{"formula": "He", "sg": "Pm-3n", "xc": "r²SCAN+D3(BJ)-ATM+SOC", "remark": "doubtful: the cell may not be fully relaxed", "cell volume per atom [Å³/atom]": 36.6}
{"formula": "PdGa7", "sg": "Fm-3m", "xc": "DFT (PBEsol)", "cell volume per atom [Å³/atom]": 16.5}